Simulation summary

We ran r²SCAN-D4/SMD//B3LYP-D4 with 12 explicit outer waters on the addition of H2O to [Ce(C2O4)2(H2O)4]⁻ with loss of H⁺ to form [Ce(C2O4)2(OH)(H2O)4]²⁻ in aqueous media (ligand, in any protonation state: oxalate) (remark: the same calculation in ωB97M-V/SMD missed its lab check; the method's mean absolute error on like measurements is 2.6 log units; Ce's f orbital was held fixed, which can move it by several kJ/mol) and found that its acidity constant pK_a at 25 °C is 9.5.